DFT results

oxygen vacancy in amorphous In–Ga–Zn–O (In:Ga:Zn = 1:1:4) (N = 156 atoms, sample 4) was studied in HSE06 (relaxed in HSE06) + transition-state theory with r²SCAN prefactors (remark: a learned potential made the glass; not checked against measurements; corrected for the glass's own relaxation), where its log10 of the diffusivity's Arrhenius prefactor in cm²/s (charge +2, 100 to 400 °C) equals -1.5.